Computed values

Task: estimate the HSE result for TaAlB4 in P6/mmm.
Answer: second-order elastic constant C33 452.8 GPa, second-order elastic constant C44 102.8 GPa, polycrystalline Poisson's ratio ν (Hill average) 0.193, longitudinal acoustic velocity (polycrystalline average) 7.843 km/s, isotropic aggregate VS 4.837 km/s and Debye temperature ΘD from the average sound velocity 770.4 K

Q: What does r²SCAN give for MgZnO2 in Pmmn (+1.5% (100) biaxial strain, out-of-plane dimension fixed)?
A: The mean nearest-neighbour distance is 2.121 Å, the shortest bond length from O to its first coordination sphere is 2.112 Å and the largest O–ligand distance in the first coordination shell is 2.164 Å.

Q: What does PET-OMat-S (machine-learned potential) give for Lu3SnC in Pm-3m?
A: The V/N is 21 Å^3/atom.

Q: What does WC give for KIrSe2 in R-3m (remark: doubtful: it includes the strain energy of another functional's geometry)?
A: The formation energy per atom is -0.6 eV per atom.

Q: What does GGA-PBEsol give for MnHgS2 in P3m1?
A: The density of states within about 0.4 eV of the Fermi energy is 0.166 states/eV per atom, the spin polarisation of the electronic states near the Fermi level is -46.94 % and the largest atomic spin magnetic moment is 4.311 μ_B.

Task: estimate the Tersoff (force field) result for gallium arsenide (+1.5% [001] uniaxial strain).
Answer: elastic strain energy 1.543 meV/atom and longitudinal stress in uniaxial tension (+) or compression (−) 1.474 GPa

Q: What does GGA-PBEsol give for Ag2GaBS4 in I-4?
A: The static dielectric constant κ is 10.

Q: What does MACE-MPA-0 (machine-learned potential) give for VTi3Si2Ge2 in Pmmm?
A: The lowest q = 0 optical phonon frequency ν_opt (minus sign if imaginary) is -40.08 cm-1.